Simulation summary

formula  symmetry  system  method  remark  result
ScGe  No. 63  As substitutional on Ge (As_Ge), 25% As  r2SCAN  -  unit-cell edge length a 3.898 Å; b-axis length 10.16 Å; cell length c 3.854 Å; ⟨dNN⟩ (dopant site, 9-fold coordination) 2.838 Å; volume change per atom 0.152 %
WScF6  No. 225  -  r2SCAN  doubtful: a missing or small moment may come from starting with too little spin, or none  unit-cell edge length a 8.120 Å
BiAsSe  No. 62  Te substitutional on As (Te_As), 1 in 8  r2SCAN  -  unit-cell edge length a 8.451 Å; b-axis length 3.880 Å; cell length c 10.23 Å; ⟨dNN⟩ (dopant site, 3-fold coordination) 2.857 Å; volume change per atom 1.587 %
CaMgGa2Al  I-4m2  -  r2SCAN  -  unit-cell edge length a 4.278 Å; cell length c 11.39 Å; theoretical density 3.676 g/cm^3; mean nearest-neighbour (NN) spacing 2.712 Å; shortest interatomic distance 2.466 Å
Ag2FeSiS4  Pc  -  PBEsol  -  unit-cell edge length a 6.344 Å; b-axis length 6.500 Å; cell length c 9.967 Å
CuSr2O2ClBr  No. 107  -  r2SCAN  -  unit-cell edge length a 3.960 Å; cell length c 16.89 Å
Zn3Pd5Sr4  No. 187  Cu substitutional on Pd (Cu_Pd) (site 2 of 4), 1 in 15  r2SCAN  -  unit-cell edge length a 4.412 Å; cell length c 16.94 Å; ⟨dNN⟩ (dopant site, 3-fold coordination) 2.513 Å; volume change per atom 0.023 %
gamma′-AlPt3  -  Pd substitutional on Al (Pd_Al), 6.25% Pd  r2SCAN  -  unit-cell edge length a 3.893 Å; ⟨dNN⟩ (dopant site, 12-fold coordination) 2.788 Å; volume change per atom 0.267 %
Rb2CN2  C2/m  Si substituting for C, 1 in 7  HSE06  -  unit-cell edge length a 6.110 Å; b-axis length 6.051 Å; cell length c 6.236 Å; ⟨dNN⟩ (dopant site, 2-fold coordination) 1.592 Å; volume change per atom 2.922 %
MnBa3N3  No. 176  Ca substitutional on Ba (Ca_Ba), 1 in 12  r2SCAN  -  unit-cell edge length a 8.210 Å; cell length c 5.413 Å; ⟨dNN⟩ (dopant site, 4-fold coordination) 2.527 Å; volume change per atom -0.880 %
NiMnAc2O6  No. 12  Ge substitutional on Mn (Ge_Mn), 1 in 4  r2SCAN  -  unit-cell edge length a 9.614 Å; b-axis length 5.545 Å; cell length c 5.567 Å; ⟨dNN⟩ (dopant site, 6-fold coordination) 1.896 Å; volume change per atom 0.466 %
Co2VSi2  I4/mmm  -  r2SCAN  -  unit-cell edge length a 3.541 Å; cell length c 9.661 Å; theoretical density 6.167 g/cm^3; mean nearest-neighbour (NN) spacing 2.299 Å; average distance between Si and its 5 nearest neighbours 2.202 Å
ordered GaAs0.875Sb0.125  No. 6  Si substitutional on Ga (Si_Ga) (site 3 of 8), 1 in 16  r2SCAN  -  unit-cell edge length a 9.579 Å; b-axis length 4.092 Å; cell length c 9.587 Å; ⟨dNN⟩ (dopant site, 4-fold coordination) 2.398 Å; volume change per atom 0.015 %
Ni4TiHf2Si4  No. 71  -  r2SCAN  -  unit-cell edge length a 3.817 Å; b-axis length 6.267 Å; cell length c 12.47 Å
CaGe2As2  No. 166  -  r2SCAN+rVV10  -  unit-cell edge length a 3.935 Å; cell length c 24.80 Å; theoretical density 5.020 g/cm^3; mean nearest-neighbour (NN) spacing 2.664 Å; average layer-to-layer distance 8.268 Å
stibnite Sb2S3  Pnma  As substituting for S (2-fold site), 1 in 24  HSE06+D3  -  unit-cell edge length a 11.57 Å; b-axis length 3.820 Å; cell length c 11.26 Å; ⟨dNN⟩ (dopant site, 2-fold coordination) 2.668 Å; volume change per atom 0.679 %